DFT results

At the rev-vdW-DF2 level, a 6-atom Nb cluster on monolayer MoTe2 (unreacted with the surface) (remark: the same calculation in r2SCAN+rVV10 missed its lab check; the flat form isn't level) shows an energy of the heaped or upright form less the flat-lying form of -2.16 eV.